DFT results

LDA predicts that Ge3Bi11SeTe21 [#157] (remark: doubtful: the moment doesn't fit the electron count, so bands are partly filled on this k-mesh) has a max. atomic spin moment m_s of 0.077 Bohr magnetons.
HISS gives the (010) surface of BiMnCuSe3 [#11] (3.9 Å film) (remark: not the ground state) a max. atomic spin moment m_s of 4.570 Bohr magnetons.
PBEsol predicts that the (010) surface of GdSeO3Cl [#62] (10.5 Å film) has a max. atomic spin moment m_s of 6.850 Bohr magnetons.
r2SCAN predicts that Cu2NaH2Se2O10 [#12] has a max. atomic spin moment m_s of 0.343 Bohr magnetons.
HISS predicts that the (010) surface of MnSbSe2Br [#62] (7.9 Å film) (remark: not the ground state) has a max. atomic spin moment m_s of 4.620 Bohr magnetons.
PBEsol gives YbFe2Ge2 [I4/mmm] a max. atomic spin moment m_s of 1.141 Bohr magnetons.
GAM predicts that Mg substituting for Ni (site 2 of 2) in BaNi4O8 [R-3m] (1 in 8) (remark: doubtful: the cells may differ in a second way, such as a distortion that only some of them made, so their differences needn't come from the stated change) has a max. atomic spin moment m_s of 0.708 Bohr magnetons.
PBEsol predicts that the (010) surface of NdH2O2Cl [#11] (5.7 Å film) has a max. atomic spin moment m_s of 2.924 Bohr magnetons.